Computed values

Crystal & Symmetry & System & Theory & Result \\
\hline
triclinic Mg6S4TeSe & P1, no. 1 & - & r2SCAN & mean atomic volume 24.8 Å³ per atom \\
trigonal LaAuAs & P3m1, no. 156 & - & HISS & mean density of states in a window of roughly ±0.2 eV centred on EF 0.479 states/eV per atom; ⟨vF⟩ 4.712 10⁵ m/s \\
trigonal Mg4Rh2Ag3 & P-3m1, no. 164 & - & PET-MAD-S 1.6 (machine-learned potential) & mean atomic volume 16.2 Å³ per atom \\
tetragonal Ba4SbSe2Br & I4/mmm, no. 139 & neutral Sb self-interstitial (Sb_i), 32-site supercell, all Δμ = 0 relative to the elemental phases & PBEsol & formation energy 2.21 eV \\